Calculated properties

orthorhombic TiTaNbRu3 (space group #25)
functional: DFT (PBEsol)
lattice constant a: 3.049 Å
lattice constant b: 6.095 Å
lattice constant c: 9.713 Å
density: 11.50 g/cm³
mean distance to the nearest neighbour: 2.654 Å
shortest distance from Ta to its first shell of neighbours: 2.643 Å

fluorite-type niobium dihydride (space group #225)
functional: MACE-MPA-0 (machine-learned potential)
bulk modulus: 231 GPa